Calculated properties

When PdRhTiMg (No. 216) is calculated with r2SCAN (remark: elastically unstable), the theoretical density is 7.77 g/cm^3.
When MnBaSi3O9 (No. 188) is calculated with r2SCAN+U, the first-order pressure coefficient of the electronic gap is 62.3 meV/GPa, the calculated derivative of the band gap with respect to ln V is -8.09 eV, the calculated logarithmic volume derivative of the minimum direct bandgap is -8.09 eV, the relative change in magnetic moment per unit volumetric strain, (dM/M)/(dV/V) is 0.36 and the bulk modulus under hydrostatic loading is 130 GPa.